Calculated properties

Within DFT (PBE), AlCu (space group R-3m) (-2% biaxial strain in the (0001) plane) is found to have a density of states N(E) averaged over approximately E_F ± 0.2 eV of 0.321 states/eV per atom and a ⟨v_F⟩ of 8.735 10⁵ m/s.

Within r2SCAN meta-GGA, TiSnBa2Se6 (space group #25) is found to have a density of states N(E) averaged over approximately E_F ± 0.2 eV of 0.283 states/eV per atom.

SnCd2Se2Te (space group P3m1) was studied in DFT (PBEsol), where its density of states N(E) averaged over approximately E_F ± 0.2 eV equals 0.147 states/eV per atom.

Ni2BaPAs (space group #107) ((001)-plane biaxial strain: -0.5%) was studied in DFT (PBEsol) (remark: doubtful: the k-mesh, or the interpolation on it, may be too coarse), where its density of states N(E) averaged over approximately E_F ± 0.2 eV equals 0.758 states/eV per atom.